Si-N bond scission by aqueous H2SO4 in Si(NHSiH3)2(OH)-NHSiH3 (a model cluster for Si3N4), reactants plus 3 explicit H2O, preformed etchant complex conc. 1 M, associative mechanism, alt. to lowest path found by ωB97M-V/SMD//B3LYP-D4 (remark: this method missed its lab check; ωB97M-V's Si-N barriers are far below those from measured etch rates) → Gibbs energy barrier at 25 °C (largest rise from the reactants or any minimum reached first) 23.0 kJ/mol
aqueous Si–N bond hydrolysis in the silicon nitride model cluster Si(NH2)2(OH)-NHSiH3 with assistance from H2PO4⁻, 3 extra explicit H2O, [etchant] = 1 M, associative pathway by LC-ωPBE-D3(BJ)/SMD//B3LYP-D4 (remark: this method missed its lab check; probably overstates the barrier, as another protonated group would leave first; ωB97M-V's Si-N barriers are far below those from measured etch rates) → Gibbs energy barrier at 25 °C (largest rise from the reactants or any minimum reached first) 51.7 kJ/mol, log10 of the Eyring rate per bond in s⁻¹ (25 °C, 1 mol/L of etchant) 3.7
HF-mediated Si–N bond scission in the SiCN model cluster Si(OH)3-N(CH3)2 in water, 3 extra explicit H2O, [etchant] = 1 M, associative pathway by r2SCAN-D4/SMD//B3LYP-D4 (remark: this method missed its lab check; ωB97M-V's Si-N barriers are far below those from measured etch rates) → Gibbs energy barrier at 25 °C (largest rise from the reactants or any minimum reached first) 15.3 kJ/mol, log10 of the Eyring rate per bond in s⁻¹ (25 °C, 1 mol/L of etchant) 10.1
aqueous oxidation of the Si-Si bond of SiH3-SiH3 (a cluster model of silicon) by H2SO5, one-step oxidation mechanism, with 3 additional explicit waters, etchant as a preformed complex at 1 M by DLPNO-CCSD(T)/CBS//B3LYP-D4 plus ωB97M-V/SMD solvation (remark: this method missed its lab check) → Gibbs energy barrier at 25 °C (largest rise from the reactants or any minimum reached first) 123.7 kJ/mol, log10 of the Eyring rate per bond in s⁻¹ (25 °C, 1 mol/L of preassociated etchant) -8.9
HBr-mediated Ga–As bond scission in the GaAs model cluster GaCl2(H2O)-AsH2 in water, 3 extra explicit H2O, [preassociated etchant] = 1 M, via initial coordination of the entering group to the metal by LC-ωPBE-D3(BJ)/SMD//B3LYP-D4 (remark: this method missed its lab check; the metal has fewer neighbors than in many solids, so may react far more easily than its film; the metal may hold too few waters; ωB97M-V's barriers on metals are below measured ones) → Gibbs energy barrier at 25 °C (largest rise from the reactants or any minimum reached first) 29.8 kJ/mol, log10 of the Eyring rate per bond in s⁻¹ (25 °C, 1 mol/L of preassociated etchant) 7.6
aqueous cleavage of the Si-Si bond of SiH3-SiH3 (a cluster model of silicon) by HF with acetic acid, direct mechanism with no adduct intermediate, 3 additional explicit waters, preformed etchant complex at 1 mol/L by ωB97M-V/SMD//B3LYP-D4 (remark: this method missed its lab check) → Gibbs energy barrier at 25 °C (largest rise from the reactants or any minimum reached first) 103.1 kJ/mol, log10 of the Eyring rate per bond in s⁻¹ (25 °C, 1 mol/L of preassociated etchant) -5.3
Ti–O bond-breaking reaction with two HF in aqueous etching of TiO2, modeled by the Ti(OH)3-OTi(OH)3 cluster, alternative to the lowest reaction path found, bond from metal to entering group formed first, 3 extra explicit waters, c(etchant) = 1 mol/L, etchant fragments already together by PBE0-D3(BJ)/SMD//B3LYP-D4 (remark: this method missed its lab check; the metal has fewer neighbors than in many solids, so may react far more easily than its film; the metal may hold too few waters; ωB97M-V's barriers on metals are below measured ones; forms with a further bridge, which can be much lower, were left out) → Gibbs energy barrier at 25 °C (largest rise from the reactants or any minimum reached first) 40.8 kJ/mol
Si(OH)F2–CH3 + H3O⁺(aq) (Si–C acid hydrolysis, low-k OSG cluster model), 1 M etchant, 3 more waters treated explicitly, associative channel, distinct from the lowest-lying path found by PBE0-D3(BJ)/SMD//B3LYP-D4 (remark: this method missed its lab check; probably too high, as the hydronium must stay beside the bond) → Gibbs energy barrier at 25 °C (largest rise from the reactants or any minimum reached first) 187.3 kJ/mol
the aqueous cleavage of the Ga-O bond of Ga(OH)F(H2O)-OGa(OH)2(H2O) (a cluster model of Ga2O3) by HF, 3 further explicit waters, etchant at 1 mol/L, a path on which the metal first binds the new group by ωB97M-V/C-PCM//B3LYP-D4 (remark: this method missed its lab check; the metal has fewer neighbors than in many solids, so may react far more easily than its film; the metal may hold too few waters; ωB97M-V's barriers on metals are below measured ones; forms with a further bridge, which can be much lower, were left out) → Gibbs energy barrier at 25 °C (largest rise from the reactants or any minimum reached first) 41.6 kJ/mol, log10 of the Eyring rate per bond in s⁻¹ (25 °C, 1 mol/L of etchant) 5.5
aqueous cleavage of the Si-H bond of Si(SiH3)(CH3)(OH)-H (a cluster model of silicon with carbon) by OH⁻, 3 extra explicit H2O, [etchant] = 1 M, associative pathway by r2SCAN-D4/SMD//B3LYP-D4 (remark: this method missed its lab check) → Gibbs energy barrier at 25 °C (largest rise from the reactants or any minimum reached first) 53.6 kJ/mol, log10 of the Eyring rate per bond in s⁻¹ (25 °C, 1 mol/L of etchant) 3.4
reaction of Si(OH)3-SiH3 with H2O2/HF in water (Si-Si bond oxidation, silicon cluster model), stepwise oxidation by 1 molar preassociated etchant with 3 added explicit waters by LC-ωPBE-D3(BJ)/SMD//B3LYP-D4 (remark: this method missed its lab check) → Gibbs energy barrier at 25 °C (largest rise from the reactants or any minimum reached first) 118.4 kJ/mol, log10 of the Eyring rate per bond in s⁻¹ (25 °C, 1 mol/L of preassociated etchant) -7.9
the aqueous cleavage of the Si-N bond of Si(NHSiH3)3-NH2 (a cluster model of silicon nitride) by water (helped by H2SO4), 3 further explicit waters, etchant at 1 mol/L, its parts already together, associative path by ωB97M-V/SMD//B3LYP-D4 (remark: this method missed its lab check; ωB97M-V's Si-N barriers are far below those from measured etch rates) → Gibbs energy barrier at 25 °C (largest rise from the reactants or any minimum reached first) 34.7 kJ/mol, log10 of the Eyring rate per bond in s⁻¹ (25 °C, 1 mol/L of preassociated etchant) 6.7
aqueous-phase scission of the Si-O linkage by HF2⁻ in the Si(CH3)2(OH)-OH cluster representing an organosilicate low-κ dielectric, 1 M etchant, 3 more waters treated explicitly, associative channel, distinct from the lowest-lying path found by r2SCAN-D4/SMD//B3LYP-D4 (remark: this method missed its lab check) → Gibbs energy barrier at 25 °C (largest rise from the reactants or any minimum reached first) 63.8 kJ/mol
aqueous reaction in which ethaneperoxoic acid oxidizes GeH3-H at its Ge–H bond, oxidation by a one-step mechanism, 1 mol dm⁻³ etchant, 3 explicit water molecules added by ωB97M-V/C-PCM//B3LYP-D4 (remark: this method missed its lab check; B3LYP-D4 and ωB97M-V disagree, so the saddle may be misplaced; probably too high, as this functional overestimates saddles with a long O-O bond; ωB97M-V's barriers for Ge and SiGe are far above those from measured etch rates) → Gibbs energy barrier at 25 °C (largest rise from the reactants or any minimum reached first) 146.8 kJ/mol, log10 of the Eyring rate per bond in s⁻¹ (25 °C, 1 mol/L of etchant) -12.9
NH3-assisted hydrolysis of the Ti–O bond in the TiO2 cluster model Ti(OH)3-OTi(OH)3 in aqueous solution, 3 more waters included explicitly, 1 mol dm⁻³ etchant, proceeds by hydrolysis by r2SCAN-D4/SMD//B3LYP-D4 (remark: this method missed its lab check; the metal has fewer neighbors than in many solids, so may react far more easily than its film; the metal may hold too few waters; ωB97M-V's barriers on metals are below measured ones; forms with a further bridge, which can be much lower, were left out) → Gibbs energy barrier at 25 °C (largest rise from the reactants or any minimum reached first) 40.9 kJ/mol, log10 of the Eyring rate per bond in s⁻¹ (25 °C, 1 mol/L of etchant) 5.6
Sc-O bond breaking by H2O2(aq), without O-O scission, in Sc2O3 modeled as a Sc(OH)2(H2O)-OSc(OH)2(H2O) cluster, 3 extra explicit H2O, [etchant] = 1 M, incoming ligand coordinates to the metal first by r2SCAN-D4/SMD//B3LYP-D4 (remark: this method missed its lab check; the metal has fewer neighbors than in many solids, so may react far more easily than its film; the metal may hold too few waters; ωB97M-V's barriers on metals are below measured ones; forms with a further bridge, which can be much lower, were left out) → Gibbs energy barrier at 25 °C (largest rise from the reactants or any minimum reached first) 38.8 kJ/mol, log10 of the Eyring rate per bond in s⁻¹ (25 °C, 1 mol/L of etchant) 6.0